{"formula": "amorphous SiO2 with 1.4 free OH per nm²", "case": "reaction Si(OCH3)3* + CH3OH(g) → Si(OCH3)4* + H* (on O) at a top Si atom (originally bonded to 4 O), surface area of 1.45 nm² per cell", "xc": "r2SCAN+rVV10", "remark": "not checked against measurements; a state may be metastable; another Si also takes a fifth neighbour, which the equation doesn't show; one patch of a glass that a learned potential made; the site is in a strained three-membered ring; the surface is metastable, as it has a lower form", "ligand uptake energy (negative = exothermic) [eV]": -0.39}